ring opening of adsorbed cyclo[C(CHC)CHCHCHCH] to CHCHCHCHCCHC* on Ru(10-11) was studied in r2SCAN+rVV10//rev-vdW-DF2 (remark: the same calculation in rev-vdW-DF2 missed its lab check), where its energy barrier for the surface reaction from the adsorbed initial state equals 0.84 eV.

Within optB88-vdW//rev-vdW-DF2, H loss from cyclo[C(CH2CH3)CH2CH2CH2CH2CH2]* to the surface, giving cyclo[C(CH2CH3)CH2CH2CH2CH2CH]* + H*, on Mo(321) (remark: the same calculation in rev-vdW-DF2 missed its lab check) is found to have an energy barrier for the surface reaction from the adsorbed initial state of 0.20 eV.